Calculated properties

According to DD-PBE0 on HSE06 geometries, C on Si's site next to S on C's site in 4H-SiC (P63mc) (4H polytype, charge +1, spin 1/2, on the hexagonal site of C and the quasi-cubic site of Si, about Cs symmetry, nucleus: C with 4 Si at 1.87 to 1.90 Å, 4.34 Å from the atom with the most spin, mean of 2 alike) has an isotropic ¹³C hyperfine coupling constant of 16.1 MHz, a dipolar ¹³C hyperfine coupling constant T (A∥ = a_iso + 2T) of 1.34 MHz and a Voronoi atomic spin population ρ of 0.014 electrons.

According to HISS, a N–Zn defect pair (N_Si–Zn_Si) in diamond cubic Si (Fd-3m) (M_tot = 1 μ_B at q = 0, M_tot = 0 μ_B at q = -1) (remark: such values missed their lab check) has an E_rel (q = 0, from the q = -1 geometry) of 0.16 eV, a dimensionless Huang–Rhys coupling constant S for the defect relaxing in charge state 0 from its charge -1 geometry of 7.0, an effective mode energy in charge state 0, one-dimensional 0/-1 configuration coordinate of 23 meV, an E_rel (q = -1, from the q = 0 geometry) of 0.21 eV, a dimensionless Huang–Rhys coupling constant S for the defect relaxing in charge state -1 from its charge 0 geometry of 7.4 and an effective mode energy in charge state -1, one-dimensional 0/-1 configuration coordinate of 28 meV.

At the r2SCAN level, an In atom (bonded to 5 O; to 6 O without the defect; 3.79 Å from the defect) at an O vacancy (charge +2; the missing O was bonded to 1 In and 2 Zn; nearest metals Zn at 2.1 Å, Zn at 2.1 Å, In at 2.5 Å, In at 3.4 Å and Zn at 3.5 Å) in amorphous In-Zn oxide (In:Zn = 1:1) (remark: not checked against measurements; a learned potential made the glass; without the cell's charged background, about 0.2 eV higher per unit of positive charge; with the core hole its sign may differ) shows an In 1s BE shift (initial state only) vs. mean In BE of the defect-free film of 0.07 eV and a ΔE_B(In 1s, initial state) with respect to the same site in the defect-free cell of -0.13 eV.

According to harmonic transition-state theory on optB88-vdW//rev-vdW-DF2, the reaction Ti(N(CH3)2)2Cl* → Ti(N(CH3)2)Cl* + N(CH3)2* on Si/Ti-terminated Ti5Si3(0001) (remark: the same calculation in rev-vdW-DF2 missed its lab check on barriers; the program warned about an electronic state) has a log10 of the rate constant of the forward reaction in s⁻¹ at 200 °C of 7.2, a log10 of the rate constant of the forward reaction in s⁻¹ at 300 °C of 8.2, a log10 of the rate constant of the forward reaction in s⁻¹ at 400 °C of 9.0 and a log10 k_b (s⁻¹ per site, unit coverages) at 300 °C of 8.7.

At the RPBE on rescaled r2SCAN geometries level, an unsupported 1.17-nm-thick nanosheet with (10-10) faces, made of Ru (P6₃/mmc) (atomic layers: 10, termination: Ru on both faces, cut 0.78 Å above the adjacent layer, top-face adsorbate: ordered Cl, 8.7 at./nm², temperature: 300 K, transport direction: [1-210]) (remark: not checked against measurements; functionals differ widely on its moments; the adsorbed atoms are so close that they probably repel and overlap) shows a ballistic conductance per unit width for a Fermi level shift of -0.2 eV of 18.6 G₀/nm, a ballistic conductance per unit width for a Fermi level shift of -0.1 eV of 17.6 G₀/nm, a ballistic conductance per unit width for a Fermi level shift of +0.1 eV of 18.2 G₀/nm and a ballistic conductance per unit width for a Fermi level shift of +0.2 eV of 19.2 G₀/nm.

According to ωB97M-V//ωB97X-D3(BJ), the gas-phase complex formed between RhF₆ and HN(CH₃)₂ before protolysis releases HF and leaves Rh(N(CH₃)₂)F₅ (spin multiplicity 4) (remark: not checked against measurements) has an enthalpy at 298 K with respect to the infinitely separated reactants of -283.8 kJ/mol.

At the PBEsol on r2SCAN+rVV10 geometries level, a zero-bias junction of FE Hf₀.₅Zr₀.₅O₂(001) (Pca2_1) with V-terminated VN(111) on both sides (8 cation planes thick, ordered alloy, rock-salt VN strained to fit the film, abrupt single-domain model, polarization counted from cubic fluorite, polarized from bottom to top, with one O moved from the film's outermost layer into the electrode at the top interface, one per 79 Å², neutral cell) (remark: the same calculation in r2SCAN+rVV10 missed its lab check; an electrode reconstructed; the vacancy moved or changed its form; the defect may be spread over several sites; includes a change in the film far from the defect) shows a film-to-electrode O transfer energy ΔE of 1.48 eV.

At the ωB97M-V//ωB97X-D3(BJ) level, TiCl₄·OC4H8 → TiCl₃·OC4H8 + Cl, isolated molecules (thf: tetrahydrofuran) (remark: not checked against measurements) shows a bond dissociation energy (BDE) at 0 K of 2.85 eV.

At the PBEsol at r2SCAN's lattice level, N on O's site next to N on O's site in anatase TiO2 (I41/amd) (charge +2, Ci but nearly C2h symmetry, local vibrational mode: the only one, mainly a stretch of N-N) (remark: its lab check passed, but had no case like this) shows a harmonic wavenumber of 1556 cm^-1.

According to rev-vdW-DF2//r2SCAN+rVV10, the reaction Sn* + 4 F* + 2 PEt3(g) → Sn vacancy + SnF4(PEt3)2(g) at a top Sn atom (originally bonded to 5 O and 1 F) on fluorinated (110)-oriented rutile SnO₂ with a surface fluorine concentration of 9.3 atoms nm⁻² (surface area of 1.29 nm² per cell) (remark: not checked against measurements; sensitive to the slab's thickness) has an overall ΔE per removed atom of 2.01 eV.

According to HSE06, Zr-site Nb (Nb_Zr) in monoclinic ZrO₂ (P2₁/c) (charge 0, spin 1/2, about C1 symmetry, nucleus: O with 1 Nb at 2.13 Å and 3 Zr at 2.16 to 2.27 Å, 2.13 Å from the atom with the most spin) has a ¹⁷O HFC principal value A_ii (lowest in magnitude) of 3.65 MHz, a ¹⁷O principal hyperfine coupling constant (middle by magnitude) of -4.60 MHz, an oxygen-17 hyperfine interaction tensor eigenvalue farthest from zero of 5.09 MHz and an A_iso^core(¹⁷O) of 0.78 MHz.

At the HSE06 level, an O vacancy with added H near the interface of amorphous La2O3 on amorphous SiO2 (1.6 Å into the amorphous SiO2 from interface 1) (remark: one site in one model; the defect moves or rebonds away from this site; the passivant doesn't stay bonded at the defect; an unsure charge correction; its depth differs with its charge; not checked against measurements) shows a binding energy (positive if bound) relative to interstitial H 3.5 Å into the amorphous SiO₂, Fermi level at the VBM of amorphous La₂O₃ of 0.88 eV.

According to rev-vdW-DF2 on r2SCAN+rVV10 geometries, one N2 molecule in amorphous Zr2Al2O7 (at one cell's bottleneck, in a ring of 3 Al, 2 Zr and 5 O atoms, centred 1.45 Å from the nearest atom of the undisturbed glass, closest contact N to O 2.20 Å) (remark: not checked against measurements; a learned potential made the glass; bonds of the glass change; for the intact gas, which may also react with the glass; a lower path may be missing) has a bottleneck energy of the easiest permeation path through the glass, relative to the permeant in vacuum of 4.89 eV and a diffusion barrier (highest point on the lowest-barrier path through the glass, relative to the lowest-energy site) of 3.82 eV.

According to LAK on r2SCAN geometries, an O atom (bonded to 3 Ga; 2.59 Å from the defect) (the lower in coupling of 2 such) at an O vacancy holding one H (charge -1; as H on metal; the missing O was bonded to 3 Ga; nearest metals Ga at 1.9 Å, Ga at 2.0 Å, Ga at 2.2 Å, Ga at 3.0 Å and Ga at 3.2 Å) in Ga₂O₃ (amorphous) (remark: such values missed their lab check; a learned potential made the glass; metals trap two of the electrons) has a C_Q(¹⁷O) of 4.71 MHz.

At the HISS + transition-state theory with r2SCAN prefactors level, interstitial H in amorphous In2O3 (in cells of 150 atoms) (average over samples) (remark: a learned potential made the glass; the activation energy is too high, to judge by measurements on In-Ga-Zn oxides) shows an Arrhenius E_a of defect diffusivity D, charge +1, 100–400 °C of 1.33 eV.

At the HSE06 level, a C–Li defect pair (C_N–Li_Al) in w-AlN (charge 0, spin 1/2, about Cs symmetry, nucleus: N with 4 Al at 1.88 to 1.92 Å, 3.3 Å from the atom with the most spin, mean of 2 alike) (remark: this charge is never the stable one) shows a ¹⁴N A-tensor eigenvalue of smallest magnitude of 2.42 MHz, a ¹⁴N principal hyperfine coupling constant (middle by magnitude) of 2.43 MHz, a ¹⁴N HFC tensor principal value of greatest magnitude of 7.94 MHz and a part of the ¹⁴N hyperfine constant a_iso due to core-electron spin polarization of -1.68 MHz.

According to r2SCAN, interstitial Re (Reᵢ) in TiSi₂ (Cmcm) has a Bader charge on Re of -2.74 e, a local magnetic moment on Re of 0 Bohr magnetons, a relaxation volume of 30.5 Å³, a shortest rhenium-silicon distance of 2.25 angstrom and a shortest rhenium-titanium distance of 2.72 angstrom.

According to r2SCAN+rVV10, a free-standing Hf₀.₅Zr₀.₅O₂ slab (parent phase: monoclinic P21/c, orientation: (110), cation layers: 8) (Hf/Zr in alternate layers, double-sided adsorption, 3 HF per side, cell area 38 Å²) (remark: not checked against measurements) has a surface energy per unit area (mean of both faces, relative to the crystal and free HF at 0 K) of -0.88 J/m², an energy measured from the monoclinic (P21/c) bulk and a reservoir of free HF at 0 K of -261.6 meV per cation, an E(parent bulk) − E(monoclinic P21/c bulk) of 0.4 meV per cation and an adsorption energy per HF relative to the bare film (negative if favorable) of -2.132 eV.

At the r2SCAN molecular dynamics level, a recoiling Se atom in WSe2 (2H polytype, bonded to 3 W, 150-atom cell at 0 K, at r2SCAN+rVV10's lattice, kicked about 3° off the line of one of its bonds, away from that neighbour, 98° from pointing at a bonded neighbour, 133° from the c axis, on a line that passes 2.3 Å from the Se atom 3.0 Å ahead, one trajectory after a recoil of 10.9 eV) shows a potential energy relative to the perfect crystal at 695.54 fs of 8.35 eV and a potential energy relative to the perfect crystal at 1040.54 fs of 7.81 eV.

According to r2SCAN+rVV10, a bilayer of GaSe-type Ga2SSe (Se-Ga-Ga-S from the bottom) on GaS in AbbA BaaB stacking (atomic planes listed from the bottom, A/B/C for anions, layers strained to share one in-plane unit cell) (remark: not checked against measurements) has a d_int (distance between the layers' facing atomic planes) of 3.277 angstrom, an electrostatic potential jump from the vacuum below to the vacuum above of -207.1 mV, a wavenumber of the rigid-layer shear mode of 14.6 cm^-1, a rigid-layer breathing mode frequency of 29.1 cm^-1 and an areal density of electrons transferred from the bottom to the top layer of -0.23 ×10¹² cm⁻².

According to rev-vdW-DF2, atomic S on the Mo(111) surface (1.9 S atoms/nm², most stable site) (remark: this method missed its lab check on pure metals) has a S adsorption energy E_ads referenced to gas-phase H₂S minus H₂ (negative values are exothermic) of -2.79 eV.

According to HSE06, Ga-site Bi (Bi_Ga) in luzonite-type Ga₀.₇₅Al₀.₂₅As (atomically ordered alloy) has a highest stable charge state of 2 e and a minimum stable charge state of 0.00 e.

According to r2SCAN, interstitial Pt (Ptᵢ) in wurtzite InN has a closest platinum–nitrogen distance, charge state +2 of 1.87 angstrom and a closest platinum–nitrogen distance, charge state +1 of 1.95 angstrom.

At the RPBE on r2SCAN geometries level, Co migration by the vacancy mechanism in Mo3Al (Pm-3n) (on Mo's site, paired with a vacancy of Mo) (remark: the same calculation in r2SCAN missed its lab check; an upper bound) shows an extrinsic diffusion activation energy (fixed vacancy concentration) of 2.36 eV.